| crystal | case | functional | remark | min. nonbonded d(H···N), H in adsorbate, N in surface [Å] | maximum change in B–H bond length upon adsorption [Å] |
|---|---|---|---|---|---|
| B2H6 adsorbed at the a-Si3N4 surface with 4.3 nm⁻² NH2 and 4.3 nm⁻² NH | adsorbed without dissociation, 0.86/nm² | r²SCAN+rVV10 | one small patch, and a learned potential made the glass; the surface is metastable, as it has a lower form; at best metastable, as a reacted form is lower in r2SCAN+rVV10 | 2.44 | 0.022 |